Calculated properties

Crystal, Symmetry, Case, Method, Result
Ag2SiTe3, Cm, -, r²SCAN, a-axis length 7.688 Å; length of lattice vector b 13.19 Å; c-axis length 7.217 Å
Zr-Ti-Ir-In compound Zr2TiIr2In3, Amm2, "Nb substitutional on Zr (NbZr), sublattice concentration 1/6", r²SCAN, a-axis length 3.155 Å; length of lattice vector b 12.98 Å; c-axis length 7.470 Å; average of the 12 shortest interatomic distances from the doping site 2.989 Å; ΔV_atom/V_atom -1.170 %
strontium indium oxide (SrIn2O4), Fd-3m, -, r²SCAN, a-axis length 9.470 Å
yttrium scandium nitride (Y2ScN3), Immm, "Se substitutional on N (SeN) (site 2 of 2), Se doping level: 3.7%", r²SCAN, a-axis length 3.391 Å; length of lattice vector b 4.832 Å; c-axis length 10.19 Å; average of the 6 shortest interatomic distances from the doping site 2.613 Å; ΔV_atom/V_atom 2.349 %
gamma-InSe, R3m, "Mg substitutional on Se (MgSe) (site 2 of 2), sublattice concentration 1/14", r²SCAN+D3(BJ), a-axis length 4.021 Å; c-axis length 24.78 Å; average of the 3 shortest interatomic distances from the doping site 2.743 Å; ΔV_atom/V_atom -2.183 %
La-Ag-Zn compound LaAg4Zn, F-43m, "Au substitutional on Ag (AuAg), sublattice concentration 1/16", r²SCAN, a-axis length 7.887 Å; average of the 6 shortest interatomic distances from the doping site 2.821 Å; ΔV_atom/V_atom 0.064 %
Fr2AgGaF6, Fm-3m, "Cd substituting for Ga, 1 in 4", r²SCAN, a-axis length 8.928 Å; average of the 6 shortest interatomic distances from the doping site 2.242 Å; ΔV_atom/V_atom 0.898 %
2H-SeZn, -, "W substitutional on Zn (WZn), sublattice concentration 1/18", r²SCAN, a-axis length 4.002 Å; c-axis length 6.631 Å; average of the 4 shortest interatomic distances from the doping site 2.538 Å; ΔV_atom/V_atom 1.049 %
bcc Au, -, "substitutional Sc (ScAu), sublattice concentration 1/32", r²SCAN, a-axis length 3.282 Å; average of the 8 shortest interatomic distances from the doping site 2.853 Å; ΔV_atom/V_atom 0.384 %
cobalt nickel gold nitride (CoNi2AuN), P2/m, "O substitutional on N (ON), sublattice concentration 1/6", GGA-PBEsol, a-axis length 3.729 Å; length of lattice vector b 3.817 Å; c-axis length 3.818 Å; average of the 6 shortest interatomic distances from the doping site 1.951 Å; ΔV_atom/V_atom 0.548 %
yttrium scandium oxide (YScO2), R-3m, -, r²SCAN, a-axis length 3.560 Å; c-axis length 18.27 Å
cristobalite-like GeSe2, I-42d, "Zn substituting for Ge, 10% Zn", GGA-PBEsol, a-axis length 5.515 Å; c-axis length 10.02 Å; average of the 4 shortest interatomic distances from the doping site 2.429 Å; ΔV_atom/V_atom -5.341 %
Ca-Nb-Ir-Zn compound CaNbIr2Zn, F222, -, r²SCAN, a-axis length 5.830 Å; length of lattice vector b 5.828 Å; c-axis length 11.22 Å; theoretical density 10.15 g/cm3; average distance from each atom to its closest neighbor 2.674 Å; average distance from Zn to its 4 nearest neighbors 2.575 Å
Fe-Co-Ni compound Fe4Co3Ni, Pmmm, -, GGA-PBEsol, a-axis length 2.864 Å; length of lattice vector b 3.921 Å; c-axis length 7.835 Å
scandium hafnium carbide (ScHf5C6), C2/m, "Zr substitutional on Hf (ZrHf) (site 1 of 3), sublattice concentration 1/20", r²SCAN, a-axis length 5.692 Å; length of lattice vector b 9.853 Å; c-axis length 5.691 Å; average of the 6 shortest interatomic distances from the doping site 2.332 Å; ΔV_atom/V_atom 0.197 %
WCr4, I4/m, -, r²SCAN, a-axis length 6.507 Å; c-axis length 2.916 Å
Br2CY2, R-3m, "Ge substitutional on C (GeC), sublattice concentration 1/7", r²SCAN+D3(BJ), a-axis length 3.802 Å; c-axis length 29.18 Å; average of the 6 shortest interatomic distances from the doping site 2.752 Å; ΔV_atom/V_atom 2.980 %
lithium copper gallium selenide (LiCuGa2Se4), I-42m, "Te substitutional on Se (TeSe), Te doping level: 5%", HSE, a-axis length 5.568 Å; c-axis length 11.77 Å; average of the 4 shortest interatomic distances from the doping site 2.602 Å; ΔV_atom/V_atom 1.222 %
Se4Ta2Te2W, P3m1, -, r²SCAN+rVV10, a-axis length 3.474 Å; c-axis length 20.72 Å
YBiV2O8, I-4m2, -, HSE, a-axis length 7.220 Å; c-axis length 6.336 Å
CdP2Si, I-42d, "Ge substitutional on Cd (GeCd), sublattice concentration 1/10", HSE, a-axis length 5.722 Å; c-axis length 10.40 Å; average of the 4 shortest interatomic distances from the doping site 2.598 Å; ΔV_atom/V_atom 0.207 %
LaRh3, C2/m, "Ir substituting for Rh (site 3 of 3), 1 in 27", r²SCAN, a-axis length 9.227 Å; length of lattice vector b 5.314 Å; c-axis length 9.368 Å; average of the 7 shortest interatomic distances from the doping site 2.655 Å; ΔV_atom/V_atom 0.088 %
Mo4S5SeTe2, Pm, -, r²SCAN+D3(BJ), a-axis length 5.638 Å; length of lattice vector b 3.275 Å; c-axis length 13.04 Å
ilmenite-type ZnSiO3, R-3, "Ta substituting for Zn, 1 in 8", r²SCAN, a-axis length 4.734 Å; c-axis length 14.28 Å; average of the 3 shortest interatomic distances from the doping site 2.172 Å; ΔV_atom/V_atom 3.039 %